Task: estimate the rMS-RPBEl result for the (100) surface of Lu2Au2In (space group P4/mbm) (11.6 Å film).
Answer: E_vac − EF 3.48 eV

Task: estimate the r²SCAN result for a Mg1 N2 V1(10-10) slab (space group R-3m, No. 166) (t_film = 5.0 Å).
Answer: E_vac − EF 3.74 eV